DFT results

crystal  symmetry  functional  remark  energy of mixing from Pt2CuGa and Pt2AgGa in the I4/mmm structure [meV/atom]
Pt8CuAg3Ga4  Immm  SG4  doubtful: it includes the strain energy of another functional's geometry  -0.872